Simulation summary

An O atom (neighbours Ga at 1.89 Å (which has 4 O), Zn at 2.01 Å (4 O), Zn at 2.11 Å (4 O), In at 2.17 Å (5 O); 2.4 Å from the defect) at an O vacancy holding one H (charge +1; as H on metal; the missing O was bonded to 2 In and 1 Zn; nearest metals In at 2.1 Å, In at 2.1 Å, Zn at 2.3 Å, Ga at 2.9 Å and Zn at 3.1 Å) in a-InGaZnO4 was studied in DFT-r2SCAN (remark: such values missed their lab check; a learned potential made the glass; the structure isn't a minimum in HSE06), where its nuclear quadrupole coupling constant C_Q of ¹⁷O equals -1.51 MHz and its quadrupolar asymmetry equals 0.73.
Within DFT-r2SCAN, an O atom (bonded to 1 Ga and 3 Zn at 1.87 to 2.25 Å) in a-InGaZnO (In:Ga:Zn = 1:3:6) (defect-free, quenched sample 3) (remark: such values missed their lab check; a learned potential made the glass) is found to have a nuclear quadrupole coupling constant C_Q of ¹⁷O of -4.39 MHz and a quadrupolar asymmetry of 0.67.
An O atom (bonded to 1 In, 1 Ga and 2 Zn at 1.85 to 2.38 Å) in a-InGaZnO (In:Ga:Zn = 2:1:2) (defect-free, quenched sample 1) was studied in HSE06 on r²SCAN geometries (remark: such values missed their lab check; a learned potential made the glass), where its nuclear quadrupole coupling constant C_Q of ¹⁷O equals 2.76 MHz.
Within LAK on r²SCAN geometries, an O atom (bonded to 3 In and 1 Zn at 2.05 to 2.28 Å) in a-InGaZnO (In:Ga:Zn = 3:1:2) (defect-free, quenched sample 6) (remark: such values missed their lab check; a learned potential made the glass) is found to have a nuclear quadrupole coupling constant C_Q of ¹⁷O of 1.92 MHz.